DFT results

At the r2SCAN+rVV10 level, Nb on free-standing 1L h-BN with a V_B whose 3 under-coordinated rim atoms are replaced by O (adsorbed state, 71-atom supercell of the sheet) shows an E_HOMO − E_vac (atom side) of -3.05 eV and an ε_LUMO relative to E_vac on the atom's side of -1.96 eV.
At the r2SCAN+rVV10 level, Hf(NEtMe)4 adsorbed on Si(100)-(2×1), with one NH2 and one H on each dimer, and every NH2 on the same side of the row (adsorbed without dissociation, 0.42/nm²) shows a shortest Hf-N bond length between adsorbate and surface of 2.58 Å, a shortest N-H···N hydrogen bond length, from surface H to acceptor N of 2.07 Å, a largest change in d(Hf–N) from the free to the adsorbed molecule of 0.064 Å, a largest change in d(C–N) from the free to the adsorbed molecule of 0.014 Å and a largest change in d(C–H) from the free to the adsorbed molecule of -0.011 Å.
According to optB88-vdW//rev-vdW-DF2, loss of one I atom from adsorbed SiClI₂ to the surface, forming SiClI* and I*, on Si-terminated CoSi₂(111) (remark: the same calculation in rev-vdW-DF2 missed its lab check) has an energy barrier for the surface reaction from the adsorbed initial state of 0.05 eV.
According to transition-state theory on HSE06-D3(BJ)//r2SCAN+rVV10, bis(ethylbenzene)molybdenum adsorbed on a full inhibitor layer of acetic acid (bound by AcOH + NH2* → C2H3O2* + NH3; 4.3 per nm²), less one molecule per cell, on amorphous Si3N4 with 4.3 NH2 and 4.3 NH per nm² (1.16 nm² cell, gas at 10 Pa) (remark: not checked against measurements; one patch of a glass that a learned potential made; the slab has a lower form; with estimated vibrations) has a log₁₀ of the equilibrium fractional surface coverage of the undissociated molecule at 250 °C, reactions excluded of -4.8.